First-principles data

rhombohedral SnNaP (space group R3m); r2SCAN+rVV10; energy of formation -0.37 eV/atom
rhombohedral ordered Rb₀.₅Na₀.₅Br (space group R3̄m), temperature: 200; Boltzmann equation in PET-MAD, on a structure that the potential relaxed and DFT didn't; share of the lattice thermal conductivity that is tunnelling between modes at 200 K by the Boltzmann equation in a learned potential 7 %; share of the heat-carrying phonons' scattering that is by four-phonon collisions at 200 K by the Boltzmann equation in a learned potential 13 %; free path beyond which half of the heat is carried at 200 K by the Boltzmann equation in a learned potential 8.2 nm
monoclinic PbWO₆Te (space group Cm); r2SCAN (remark: without LO-TO splitting); top optical phonon 860 cm-1
tetragonal HfGeS (space group P4/nmm); r2SCAN; phonon-limited resistivity at 300 K along the best direction in r2SCAN 14.84 μΩ cm
monoclinic TiK₂O₂S (space group C2/c); HSE06; electronic permittivity 3.43; lowest optical vibration at Γ 63 cm⁻¹; highest vibration at Γ, with the longitudinal shift 750 cm⁻¹
tetragonal cesium tribromogermanate (CsGeBr₃) (space group P4mm), start: r²SCAN; derived from G₀W₀@r2SCAN; calculated mismatch between the G0W0 gap and 1.7 eV 0.18 eV
CsHg2 (space group Imma); PBEsol; net moment 0.00 μB/atom
Dy4Rh3Pd2Bi4 (space group P-43m); r2SCAN (remark: 4f moments left out); net moment 0.00 μB/atom